Calculated properties

Compound  Symmetry  System  Functional  Remark  Result  experimental value
Al1 Mg2 N4 V1  I4̄  -  HSE06 hybrid DFT  -  theoretical direct band gap 4.17 eV  -
Fe1 Sb2 Ti4  I4/mcm  -  r2SCAN meta-GGA  -  shear modulus 63 GPa; modulus of elasticity 155 GPa  -
O9 Rb2 Si4  P1̄  -  an optimally tuned hybrid (PBE-based)  -  tuned amount of Fock exchange in the short range 36.7 %; spread of the Wannier function used for tuning 2.12 Å²  -
zinc-blende ZnO  -  temperature: 300, grain: 20  r2SCAN meta-GGA  -  phonon thermal conductivity along the c axis at 300 K from r2SCAN Boltzmann transport calculations 52.90 W/(m·K)  ZnO (P63mc): thermal conductivity = 54 W/(m K) (single crystal, along c, 300 K)
Fe17 Ga8 Ta7  I4mm  -  r2SCAN meta-GGA  -  maximum atomic magnetic moment μ_max 2.58 Bohr magnetons; magnetic polarization J 0.06 T; spin polarization ratio at the Fermi energy (absolute value) 4 %; FM stabilisation energy against the most favourable competing order -86 meV per magnetic atom  -
SnTe4  R-3m  -  rev-vdW-DF2  -  ρ_calc 6.52 g/cm^3; formation energy ΔE_cp relative to the most competing phases 43 meV per atom; density of states at the Fermi energy 0.23 per eV per atom  -
B4 Y1  P4/mbm  element: Y  r2SCAN, harmonic  -  lowest zone-centre optical mode frequency calculated with r2SCAN (negative if imaginary) 136 cm⁻¹; highest Γ-point phonon frequency without LO-TO splitting (r2SCAN) 1232 cm⁻¹; DFT (r2SCAN) frequency of the lowest-lying period-doubling lattice mode (imaginary taken as negative) 105 cm⁻¹; largest imaginary phonon frequency (r2SCAN, given as negative, 0 if none) 0 cm⁻¹; ω_max (r2SCAN) 1232 cm⁻¹; centre of gravity of the r²SCAN vibrational density of states 567 cm⁻¹  -
Cd1 In1 Sb1 Te1  R3m  -  r2SCAN meta-GGA  -  shear modulus 18 GPa; modulus of elasticity 48 GPa  -
In1 S2 Y1  R3̄m  -  HSE06 hybrid DFT  -  smallest vertical energy difference, up to 5 eV, between the electron band and the next band near the conduction band edge in HSE06 0.21 eV; limited electron m*_DOS (HSE06) 2.00 m_0  -
Ba4 Ge2 Mg1 N6  Fddd  -  r2SCAN meta-GGA  -  cell volume per atom 18.5 Å³/atom  -
Ge1 Ni1 O3  R3̄  temperature: 300, grain: 20  Boltzmann equation in r2SCAN+U  without scattering by spins  κ_l,avg (300 K, phonon BTE, r2SCAN+U) 18.06 W/(m·K); r2SCAN+U BTE phonon thermal conductivity κ_ph in the direction of poorest heat conduction at 300 K 16.44 W/(m·K); κ_lat anisotropy ratio (max/min) at 300 K from BTE calculations using r2SCAN with a Hubbard U correction 1.15; r2SCAN+U direction-averaged lattice thermal conductivity κ_L for 20 nm grains at 300 K 5.6 W/(m·K)  -
As3 Ge1 Mn2  Imm2  -  r2SCAN meta-GGA  -  magnetic moment per atom 0.00 μB per atom  -
Br1 Na3 Te2  R3̄c  -  r2SCAN+rVV10  -  formation enthalpy -1.10 eV atom⁻¹  -
RaTaO3  Pm-3m  -  r2SCAN, from the optical spectrum  -  intraband plasma frequency 4.76 eV  -
Cu11Zn3GeS15  P31m  -  r2SCAN meta-GGA  -  magnetic moment per atom 0.00 μB per atom  -
ordered ZnTe₀.₅Se₀.₅  R3m  -  r2SCAN meta-GGA  -  high-frequency dielectric constant ε_∞ (r2SCAN) 7.22  -
ordered Ba₀.₅Sr₀.₅F₂  I4₁/amd  -  r2SCAN, at 300 K with vibrations  -  equilibrium volume at 300 K (r2SCAN + phonons) 18.31 Å³/atom  -
SrZnTe2  I-42d  -  HSE06+D3  -  formation enthalpy -1.11 eV atom⁻¹  -
ZrNb2SnH6  I4/mmm  (001) surface  r2SCAN meta-GGA  -  γ_surf 0.92 J m-2  -
AgZn3  Pnma  -  r2SCAN, Reuss's bound at 300 K  -  B_R (300 K, r2SCAN) 88.1 GPa  -
N1 O2 Th1 Y1  Ibca  -  r2SCAN meta-GGA  -  theoretical band-gap energy 2.20 eV  -
Be5 Cu5 Zn2  P4mm  -  r2SCAN meta-GGA  -  magnetic moment per atom 0.00 μB per atom  -
As1 Ga1 O4  I4₁md  temperature: 300  HSE06 hybrid DFT  -  c-axis κ_l at T = 300 K obtained by solving the BTE at the HSE06 level 19.03 W/(m·K)  -
TiCoB  Pnma  -  r2SCAN meta-GGA  -  magnetic moment per atom 0.00 μB per atom  -
Co1 Mg17 O18  P3̄m1  temperature: 300  Boltzmann equation in r2SCAN+U  without scattering by spins  average κ_lat (r2SCAN+U, 300 K) 28.7 W/(m·K)  -
Bi1 K1 O3  R3̄c  (022̄1) facet  r2SCAN meta-GGA  perhaps lowered by a distortion  γ_surf 0.88 J m-2  -
Ag1 Au1 Mg1 Si1 Te4  I4̄  -  r2SCAN+rVV10  -  formation enthalpy -0.26 eV atom⁻¹  -
Nd1 O4 Sr3  Pm3̄m  (310) facet  r2SCAN meta-GGA  -  γ_surf 0.80 J m-2  -
B1 Ba2 Ir1  Cmcm  (010) facet  r2SCAN+rVV10  -  γ_surf 0.21 J m-2  -
C2 Hf1 Ta1 W3  I4mm  -  r2SCAN meta-GGA  -  cell volume per atom 13.8 Å³/atom  -
Cu2GaAlO4  C2/m  -  r2SCAN meta-GGA  -  magnetic moment per atom 0.00 μB per atom  -
PtAlSi  F-43m  -  r2SCAN meta-GGA  -  ρ_calc 8.52 g/cm^3; formation energy ΔE_cp relative to the most competing phases -30 meV per atom; cohesive energy 5.44 eV atom⁻¹; density of states at the Fermi energy 0.30 per eV per atom  -